DFT (r2SCAN) run on CoRuVSi₃ (R3m, #160), neutral Vac_Co defect, 24-atom cell, from the pure elements finished: formation energy = 2.80 eV